Calculated properties

HfAgGa (space group P-6m2, no. 187); DFT-r2SCAN; interband part of Im ε(ω) at a photon energy of 0.5 eV 0.11; interband part of Im ε(ω) at a photon energy of 0.75 eV 6.4; interband part of Im ε(ω) at a photon energy of 1 eV 33; interband part of Im ε(ω) at a photon energy of 1.25 eV 39; interband part of Im ε(ω) at a photon energy of 1.5 eV 26; interband part of Im ε(ω) at a photon energy of 2 eV 19